DFT results

formula & space group & system & method & remark & result \\
\hline
PtTa(101) surface & P4/mmm, No. 123 & 18.4 Å thick layer & GGA-PBEsol & - & mean density of states in a window of roughly ±0.2 eV centred on EF 0.688 states/eV per atom \\
Al3CrLa3Ge2 & P-62m, No. 189 & - & r²SCAN & - & mean density of states in a window of roughly ±0.2 eV centred on EF 0.339 states/eV per atom; spin polarisation of the electronic states near the Fermi level -16.59 %; largest local magnetic moment (spin contribution) 3.389 Bohr magnetons \\
Ni8Pt(101) surface & I4/mmm, No. 139 & 12.8 Å thick layer & HSE & doubtful: the cells may be in different spin or electronic states, so their differences needn't come from the stated change & mean density of states in a window of roughly ±0.2 eV centred on EF 0.193 states/eV per atom; spin polarisation of the electronic states near the Fermi level -1.38 %; largest local magnetic moment (spin contribution) 1.224 Bohr magnetons \\
Ca2Pd3 & Cmce & - & HSE & - & mean density of states in a window of roughly ±0.2 eV centred on EF 0.216 states/eV per atom \\
SnInPt2Ba & P21/m, No. 11 & - & r²SCAN & - & mean density of states in a window of roughly ±0.2 eV centred on EF 0.559 states/eV per atom \\
AuY & - & slab cut parallel to the (100) plane, around 11 Å in thickness & LDA & - & mean density of states in a window of roughly ±0.2 eV centred on EF 0.715 states/eV per atom \\
MoWNb2(110) surface & F-43m, No. 216 & 6.8 Å thick layer & r²SCAN & doubtful & mean density of states in a window of roughly ±0.2 eV centred on EF 0.958 states/eV per atom \\
AuYSi & P63mc, No. 186 & - & MVS & - & mean density of states in a window of roughly ±0.2 eV centred on EF 0.389 states/eV per atom \\
PdCoSi(100) surface & P4/nmm, No. 129 & 3.5 Å thick layer & HSE & - & mean density of states in a window of roughly ±0.2 eV centred on EF 0.399 states/eV per atom; spin polarisation of the electronic states near the Fermi level -14.97 %; largest local magnetic moment (spin contribution) 1.876 Bohr magnetons \\
Mn3Ga & - & (10-10) film, about 9 Å thick, with Zn for the outermost Ga & GGA-PBEsol & doubtful & mean density of states in a window of roughly ±0.2 eV centred on EF 0.973 states/eV per atom; spin polarisation of the electronic states near the Fermi level -20.48 %; largest local magnetic moment (spin contribution) 2.363 Bohr magnetons \\
Zr3Ir2PdAl3 & P-62m & (10-10) surface, 12.3 Å film & GGA-PBEsol & - & mean density of states in a window of roughly ±0.2 eV centred on EF 0.688 states/eV per atom \\
CoRh4(001) surface & C2/m, No. 12 & 5.6 Å thick layer & r²SCAN & - & mean density of states in a window of roughly ±0.2 eV centred on EF 1.254 states/eV per atom; spin polarisation of the electronic states near the Fermi level -15.62 %; largest local magnetic moment (spin contribution) 2.208 Bohr magnetons \\